First-principles data

the intermediate in the aqueous cleavage of the Si-Br bond of Si(SiH3)3-Br (a cluster model of silicon after a halogen's etch) by F⁻ (4 further explicit waters, etchant at 1 mol/L, associative path; at this point: adduct) was studied in ωB97M-V/SMD//B3LYP-D4, where its Wiberg bond index of the Si–Br bond to the leaving group equals 0.23, its intrinsic atomic orbital partial charge on the central silicon atom equals 0.46 e, its IAO atomic charge on the departing Br atom equals -0.71 e and its Wiberg bond index of the newly formed Si–F bond equals 0.48.